r²SCAN run on Ca4Bi3 (I-43d) finished: density = 5.82 g/cm³, energy above competing phases = 5 meV/atom, cohesive energy = 3.19 eV/atom, states at Fermi level = 0.73 per eV per atom
rev-vdW-DF2 run on PtTe (R-3m) finished: formation energy = -0.3 eV/atom
a learned potential, harmonic, on a structure that the potential relaxed and DFT didn't run on CaCu3Sn4O12 (Im-3) finished: lowest optical phonon at Γ (negative if imaginary) by a learned potential = 104 cm⁻¹, highest phonon at Γ without the LO shift by a learned potential = 725 cm⁻¹, lowest phonon among the waves that double the cell (negative if imaginary) by a learned potential = 86 cm⁻¹, most imaginary phonon (negative, or 0 if there is none) by a learned potential = 0 cm⁻¹, top of the phonon spectrum by a learned potential = 750 cm⁻¹, mean phonon frequency by a learned potential = 363 cm⁻¹
r²SCAN run on TaW (Pm-3m) finished: bulk modulus = 258 GPa
phonons alone in r²SCAN, at 300 K run on V2MoRu (Fm-3m) finished: mean free path of electrons at 300 K in r2SCAN = 14.4 nm
r²SCAN, intrinsic part, bands filled at 300 K run on AlSb2Te (P4/mmm) finished: spin Hall conductivity in r2SCAN with the spin along its own flow = 173 ħ/e S/cm, spin Hall conductivity in r2SCAN = -163 ħ/e S/cm
r²SCAN run on FeAs2S4 (Pnma) finished: computed band gap = 0.5 eV
r²SCAN run on Be2SeS (P-4m2) finished: magnetic moment = 0.0 μB/atom
r²SCANh run on BaTaO3 (Pm-3m) finished: volume = 14 Å³/atom
r²SCAN+rVV10 run on Y3Ge4 (Cmcm) finished: volume = 22 Å³/atom
r²SCAN run on BaSn2 (P6_3/mmc) finished: magnetic moment = 0.0 μB/atom
a photodiode's simulation (drift-diffusion, with HSE06's gap and carriers and r²SCAN+rVV10's spectrum) run on RbAuS (Cmcm) finished: bandwidth-efficiency product = 0.00 GHz, quantum efficiency at 980 nm = 0.00 %
r²SCAN run on C14 MgIr2, (10-12) surface plane finished: work function = 4.5 eV
Boltzmann equation in r²SCAN run on K2Pt3SnSe6 (P-3m1) finished: share of the lattice thermal conductivity that is tunnelling between modes at 300 K by the Boltzmann equation in r2SCAN = 5.55 %, ratio of the best direction's lattice thermal conductivity to the worst's at 300 K by the Boltzmann equation in r2SCAN = 5.51, lattice thermal conductivity in its worst direction at 300 K by the Boltzmann equation in r2SCAN = 0.43 W/(m K), mean width of the phonons, as a share of their frequency, in r2SCAN at 300 K = 1.7 %, mean lattice thermal conductivity in r2SCAN at 300 K = 1.7 W/(m K)
r²SCAN run on Ru2GeP (P2_1/c) finished: density = 9.06 g/cm³, energy above competing phases = -7 meV/atom, cohesive energy = 5.44 eV/atom, states at Fermi level = 0.29 per eV per atom
r²SCAN run on LaPtAl4 (Cmcm) finished: plasma energy in r2SCAN = 4.24 eV, resistivity at 300 K of a square wire 8 nm wide in r2SCAN = 34.0 μΩ cm, phonon-limited resistivity at 77 K by Ziman's formula in r2SCAN = 3.88 μΩ cm, Drude lifetime of the electrons at 300 K in r2SCAN = 10.6 fs, rise of the phonon-limited resistivity with temperature at 300 K = 0.368 % per K, ratio of the highest to the lowest resistivity by direction in r2SCAN = 2.64
r²SCAN run on Fe6IrSi (P4/mmm), (001) surface finished: surface energy = 2.1 J/m2
r²SCAN run on ZrTi3N4 (Pm-3m) finished: phonon-limited resistivity at 300 K along the best direction in r2SCAN, with any correction for spin-orbit coupling = 22.44 μΩ cm
r²SCAN run on Mg2CdZn2S5 (Cmc2_1), (100) surface plane finished: surface energy = 0.5 J/m2
ensemble Monte Carlo (on r²SCAN's valleys corrected by HSE06, with an input set by hand) run on CsKSe3 (Cmc2_1), bands: hse06, direction: fastest, kelvin: 300, field: 100, length: 50, screening: 0.11 (remark: with an input chosen by hand) finished: electron mobility along the field by Monte Carlo = 47 cm²/(V s)
HSE06 run on Cs2InBr5 (I4mm) finished: computed band gap = 3.6 eV
Boltzmann equation in r²SCAN run on CuZn2AlTe4 (I-42m) finished: share of the lattice thermal conductivity that is tunnelling between modes at 300 K by the Boltzmann equation in r2SCAN = 0.90 %, ratio of the best direction's lattice thermal conductivity to the worst's at 300 K by the Boltzmann equation in r2SCAN = 1.01, lattice thermal conductivity in its worst direction at 300 K by the Boltzmann equation in r2SCAN = 11.22 W/(m K), mean width of the phonons, as a share of their frequency, at 300 K by the Boltzmann equation in r2SCAN = 1.03 %, mean lattice thermal conductivity at 300 K by the Boltzmann equation in r2SCAN = 11.30 W/(m K)
r²SCAN run on KLiCdTe2 (I-4m2) finished: electronic permittivity by r2SCAN = 5.46
HSE06 run on CuAlGeS4 (I-4) finished: computed band gap = 3.0 eV